First-principles data

Compound	System	Method	Remark	Result
amorphous SiO2 with 4.1 OH per nm²	MoO2Cl2 adsorbed on a full inhibitor layer of octylphosphonic acid (bound by OctPO3H2 + OH* → PC8H18O3* + H2O; 4.1 per nm²), less one molecule per cell,, 1.45 nm² cell	r2SCAN+rVV10	one patch of a glass that a learned potential made; the reference layer relaxed to a lower form; the slab has a lower form	nearest-neighbor distance from the molecule's Mo to inhibitor H 3.07 angstrom; z(Mo, precursor) − z(top heavy atom, undisturbed layer) 0.3 angstrom; Bader charge of the adsorbate -0.01 e
amorphous HfO₂ surface with 6.7 F atoms per nm²	reaction MoO2Cl2 → MoO2Cl* + Cl* (with one of the surface's O pulled off it and onto the Mo in the product's settled form), 1.19 nm² of surface per supercell	ωB97M-V//r2SCAN+rVV10	r2SCAN+rVV10 missed its lab check on barriers; includes a rearrangement of the surface; one patch of a glass that a learned potential made; the slab has a lower form	activation energy from the adsorbed state 0.42 eV
bare (110) face of tungsten	tetrakis(dimethylamido)hafnium adsorbed on a full inhibitor layer of 1-octanethiol (bound by OctSH → C8H17S* + ½ H2; 6.1 per nm²), 1.48 nm² of surface per supercell	optB88-vdW//r2SCAN+rVV10	not checked against measurements	E_ads of the molecule (negative = bound) -0.70 eV
bare (0001) face of ruthenium	reaction HfCl4 → HfCl3* + Cl* at a full inhibitor layer of butylsilane (bound by SiH3(nBu) → SiC4H10* + H2; 6.3 per nm²), 1.57 nm² surface unit cell, gas-phase pressure of 10 Pa	transition-state theory on r2SCAN+rVV10	not checked against measurements; from a constrained structure, not a true saddle; the inhibitors move aside, over an unknown barrier; the reference layer relaxed to a lower form; with estimated vibrations	Arrhenius Ea of the reaction from the adsorbed state at 250 °C 4.72 eV; log10 of the prefactor of the reaction from the adsorbed state in s⁻¹ at 250 °C 12.0; log10 of the surface reaction rate constant relative to the adsorbed state, k in s⁻¹, T = 250 °C -33.5; decadic logarithm of the reaction probability per incident molecule at 250 °C -47.6
bare (110) face of copper	reaction MoCl5 → MoCl4* + Cl*, 1.08 nm² surface unit cell, gas-phase pressure of 10 Pa	transition-state theory on rev-vdW-DF2//r2SCAN+rVV10	this method missed its lab check on sticking probabilities; the saddle may be that of another motion	Arrhenius Ea of the reaction from the adsorbed state at 250 °C 0.21 eV; log10 of the surface reaction rate constant relative to the adsorbed state, k in s⁻¹, T = 250 °C 10.7; log10 of the back-reaction rate constant in s⁻¹ at 250 °C 4.5; decadic logarithm of the reaction probability per incident molecule at 250 °C 0.0
TiN(111), with a full layer of O in the places of the next N, and H on one O in three	reaction O-H* + HfCl4 → O-HfCl3* + HCl at a full inhibitor layer of 3-hexyne (bound by hexyne + H* → C6H11*; 3.1 per nm²), less one molecule per cell,, 1.62 nm² cell, gas at 10 Pa	transition-state theory on rev-vdW-DF2//r2SCAN+rVV10	not checked against measurements; with estimated vibrations	Arrhenius activation energy for product desorption into the gas phase at 250 °C 0.27 eV; log10 of the first-order rate constant for desorption of the gaseous product in s⁻¹ at 250 °C 11.8
Si(100)-(2×1), with one H on each dimer atom	reaction C4H10O3P* + H2O → BuPO3H2 + OH* at a full inhibitor layer of butylphosphonic acid (bound by BuPO3H2 + H* → PC4H10O3* + H2; 5.1 per nm²), 1.18 nm² cell, gas at 10 Pa	transition-state theory on r2SCAN+rVV10	this method missed its lab check on layers' densities and losses	Arrhenius Ea of the reaction from the adsorbed state at 250 °C 0.97 eV; log10 of the prefactor of the reaction from the adsorbed state in s⁻¹ at 250 °C 11.9; log10 of the surface reaction rate constant relative to the adsorbed state, k in s⁻¹, T = 250 °C 2.6; log10 of the back-reaction rate constant in s⁻¹ at 250 °C 0.7; Arrhenius activation energy for product desorption into the gas phase at 250 °C 1.28 eV; log₁₀ of the Arrhenius prefactor for desorption of the gaseous reaction product, in s⁻¹, at 250 °C 20.8